B2GP-PLYP-D3(BJ)//ωB97X-D3(BJ) run on reaction Ni(C2H4)(CO)3(g) + e⁻ → Ni(CO)3(g) + C2H4⁺(g) + 2e⁻ (remark: not checked against measurements) finished: 0 K thermochemical limit for the reaction = 11.38 eV
PBE0-D3(BJ)//ωB97X-D3(BJ) run on gas-phase dissociative ionization e⁻ + AlMe3(C2H4) → AlMe3 + C2H4⁺ + 2 e⁻ (remark: not checked against measurements) finished: 0 K thermochemical limit for the reaction = 10.54 eV
B2GP-PLYP-D3(BJ)//ωB97X-D3(BJ) run on gas-phase dissociative ionization e⁻ + MgCl(OtBu) → MgCl + OtBu⁺ (rearranged) + 2 e⁻ (remark: not checked against measurements) finished: 0 K thermochemical limit for the reaction = 9.97 eV
B2GP-PLYP-D3(BJ)//ωB97X-D3(BJ) run on gas-phase reaction e + B(PH3) → PH3⁺ + B + 2e (remark: not checked against measurements; a ground state's spin is unsure) finished: 0 K thermochemical limit for the reaction = 10.09 eV
r²SCAN-D4//ωB97X-D3(BJ) run on gas-phase DI channel e⁻ + GeClI2 → 2e⁻ + GeI2⁺ + Cl (remark: not checked against measurements) finished: 0 K thermochemical limit for the reaction = 11.19 eV
PBE0-D3(BJ)//ωB97X-D3(BJ) run on the gas-phase dissociative ionization e⁻ + GaMe(NiPr2) → Ga(NiPr2)⁺ + CH3 + 2 e⁻ (remark: not checked against measurements) finished: 0 K thermochemical limit for the reaction = 8.04 eV
B2GP-PLYP-D3(BJ)//ωB97X-D3(BJ) run on the gas-phase dissociative ionization e⁻ + IrS3 → IrS2⁺ (rearranged) + S + 2 e⁻ (remark: not checked against measurements; a ground state's spin is unsure) finished: 0 K thermochemical limit for the reaction = 13.12 eV
B2GP-PLYP-D3(BJ)//ωB97X-D3(BJ) run on dissociative attachment process e + VOBr2 → O + VBr2⁻ in the gas phase (remark: not checked against measurements) finished: 0 K thermochemical limit for the reaction = 4.45 eV
B2GP-PLYP-D3(BJ)//ωB97X-D3(BJ) run on the gas-phase dissociative ionization e⁻ + GaH(AsH3) → GaH + AsH3⁺ + 2 e⁻ (remark: not checked against measurements) finished: 0 K thermochemical limit for the reaction = 9.87 eV
ωB97M-V//ωB97X-D3(BJ) run on the gas-phase dissociative ionization e⁻ + TaO(OMe)2 → TaO(OMe) + OCH3⁺ (rearranged) + 2 e⁻ (remark: not checked against measurements; spin-contaminated) finished: 0 K thermochemical limit for the reaction = 12.13 eV
B2GP-PLYP-D3(BJ)//ωB97X-D3(BJ) run on the gas-phase dissociative ionization e⁻ + HfCp2(NH2) → HfCp2⁺ + NH2 + 2 e⁻ (remark: not checked against measurements) finished: 0 K thermochemical limit for the reaction = 9.90 eV
ωB97M-V//ωB97X-D3(BJ) run on gas-phase dissociative electron attachment e⁻ + MoCl4(NCMe)2 → MoCl3(NCMe)2⁻ (as loosely held pieces) + Cl, NCMe: acetonitrile (remark: not checked against measurements) finished: 0 K thermochemical limit for the reaction = 0.99 eV